Simulation summary

According to r2SCAN+rVV10, a-(PbO)0.538(TiO2)0.28(La2O3)0.075(WO3)0.108 (remark: a learned potential made the glass) has a density of 6.959 g/cm³, a Young's modulus of 43.9 GPa, a mean coordination of the cations of 5.29, a mean bond length of 2.261 Å and a formation energy of -2.43 eV/atom.

At the r2SCAN with HSE06's shift level, amorphous Zn71Sn29 oxide (remark: a learned potential made the glass) shows a refractive index at 633 nm of 2.090.

At the r2SCAN with HSE06's shift level, a-Ag7Ge9Te84 (at.%) (remark: a learned potential made the glass; this method failed a lab check: Tauc gap, between like materials) shows a calculated Tauc gap of 0.481 eV.

According to r2SCAN+rVV10, melt-quenched amorphous Ta18.3Y14.4O67.3 (remark: a learned potential made the glass) has a density of 7.054 g/cm³, a Young's modulus of 104 GPa, a mean coordination of the cations of 6.34, a mean bond length of 2.144 Å and a formation energy of -3.41 eV/atom.

At the r2SCAN with HSE06's shift level, a-(HfO2)0.93(PbO)0.07 (remark: a learned potential made the glass) shows a calculated Tauc gap of 4.71 eV and a refractive index at 633 nm of 2.114.

At the DFT (r2SCAN) level, amorphous Nb70Ge17Ti13 oxide (remark: a learned potential made the glass) shows a static dielectric constant of 20.8.

According to r2SCAN with HSE06's shift, melt-quenched amorphous Hf22.1Al9.6La3.9O64.4 (remark: a learned potential made the glass) has a calculated Tauc gap of 5.75 eV and a refractive index at 633 nm of 1.997.

At the DFT (r2SCAN) level, amorphous Ti59Ge36Hf5 oxide (remark: a learned potential made the glass) shows a static dielectric constant of 15.1.